Task: estimate the ωB97M-V/SMD//B3LYP-D4 with 12 explicit outer waters result for [La(HO2)2(OH)(H2O)3]⁰(aq) (roughly dodecahedral, singlet, ligand bound by 2 O and 2 OH, protonated at coordinated O ×2; ligand, in any protonation state: peroxide).
Answer: total IAO charge of the explicit outer hydration shell -0.14 e

Q: What does ωB97M-V/SMD//B3LYP-D4 with 12 explicit outer waters give for aqueous [Ir(NH3)4(H2O)2]⁴⁺ (octahedral, doublet) (remark: a structure keeps a stray imaginary mode; a species often fell apart among outer waters)?
A: The total IAO charge of the explicit outer hydration shell is 0.87 e.